HSE run on monoclinic zirconium(IV) oxide, chlorine-vacancy pair (Cl_O–V_O), charge -2, spin 1/2, on the O site with 4 Zr at a mean 2.21 Å and the O site with 3 Zr at a mean 2.09 Å, about C1 symmetry, nucleus: Zr with 6 O at 2.08 to 2.28 Å, 3.28 Å from the atom with the most spin (remark: not checked against measurements) finished: quadrupole coupling eQVzz/h of ⁹¹Zr = 19.4 MHz, field-gradient asymmetry η = 0.70